First-principles data

Li3Cd [Fm-3m], uniaxial strain ε = -0.75% along [111] / DFT-LDA / strain energy 0.141 meV per atom / stress along the uniaxial loading direction (positive for tension) -0.441 GPa
L10 NiPt [P4/mmm] / EAM (force field) / minimum optical phonon frequency ω_min at the Γ point (imaginary modes negative) 166.8 cm-1
MnZrO3 [R3c] / DFT (PBE) / lattice parameter along the a axis 5.403 Å / c-axis lattice parameter 14.57 Å / volumetric mass density 5.250 g/cc / mean nearest-neighbour (NN) spacing 2.067 Å
elpasolite Cs2LiLaCl6 [Fm-3m] / DFT (PBEsol) / computed energy band gap 4.59 eV
MgCa2TeO6 [Fm-3m] / DFT (PBEsol) / computed direct gap Eg,dir 2.895 eV
LuInSi2O7 [C2] / MACE-MPA-0 (machine-learned potential) / enthalpy of formation -2.93 eV per atom
CuCo2InO4 [C2/m], under biaxial strain of -1% in the (001) plane / DFT (PBEsol) / mean atomic volume 10.5 Å³ per atom
Ga3PAs2 [P3m1], uniaxial strain ε = -1% along [1-100] / DFT (PBEsol) / computed energy band gap 0.67 eV
CsRb3I2Br2 [I4/mmm] / SevenNet-0 (machine-learned potential) / B0 11 GPa
NiSe [P4_2/mmc], uniaxial strain ε = -3% along [001] / DFT (PBEsol) / minimum optical phonon frequency ω_min at the Γ point (imaginary modes negative) 119.1 cm-1
A15 Ta3Au [Pm-3n] / DFT (PBEsol) / volumetric mass density 17.62 g/cc / mean nearest-neighbour (NN) spacing 2.669 Å / lattice parameter along the a axis 5.185 Å / mean bond length between the Ta site and its 14 nearest neighbours 3.013 Å; vs experimental value: a = 5.222 Å (Cr3Si type)
La2TiAl3O9 [Cmmm] / DFT (PBE) / net spin moment 0.07 Bohr magnetons per atom